First-principles data

At the vdW-DF2 level, ottemannite Sn2S3 (space group Pnma, No. 62) shows a heat of formation of -0.46 eV per atom. In the lab, it shows a formation enthalpy of -263.59 kJ/mol (298 K). At the vdW-DF-cx level, Ta2AlC MAX phase (space group P63/mmc) shows a heat of formation of -0.58 eV per atom. At the PBE+D3 level, Co3O4 (space group Fd-3m) (remark: D3 may have made this false) shows a heat of formation of -1.04 eV per atom. When Co3O4 (Fd-3m) is measured, the formation enthalpy is -216.3 kcal/mol, or -1.34 eV/atom (spinel, 298 K). According to optB88-vdW, full-Heusler Fe2MnSi has a heat of formation of -0.29 eV per atom. According to DFT-r2SCAN, perovskite GdMnO3 has a heat of formation of -2.99 eV per atom. At the DFT-PBE level, B11 ZrAg shows a heat of formation of -0.14 eV per atom. At the OFR2 level, monoclinic CuF2 shows a heat of formation of -1.55 eV per atom. Experiment gives it a formation enthalpy of -538.9 kJ/mol (monoclinic, 298 K). At the r2SCAN+D3 level, LaCu2 (space group P6/mmm, No. 191) shows a heat of formation of -0.16 eV per atom. At the PET-OMat (a learned potential that was trained on PBE), at its own relaxed structure and not DFT's level, Ni2TaAl (space group Fm-3m) shows a heat of formation of -0.47 eV per atom. At the rev-vdW-DF2 level, K2CuIn3Se6 (space group C2/c) shows a heat of formation of -0.74 eV per atom. According to r2SCAN, corrected for spin-orbit coupling, β-Ag2Te (space group P2_1/c, No. 14) has a heat of formation of -0.09 eV per atom. Measurements on Ag2Te (P21/c) find a formation enthalpy of -37.2 kJ/mol (298 K). According to r2SCAN-L, fluorite-type CoSi2 (space group Fm-3m) has a heat of formation of -0.34 eV per atom. As measured, it has a formation enthalpy of -0.356 eV/atom (298 K).